Simulation summary

VASP (PBEsol, Makov-Payne) predicts that threefold vacancy beside Ti and Y in HfO2 at Δμ(O) = −4.15 eV has a thermal ionization energy of the first trapped electron of 1.25 eV, a relaxation energy E_rel of the first electron of 0.951 eV and an Eb of 1.34 eV.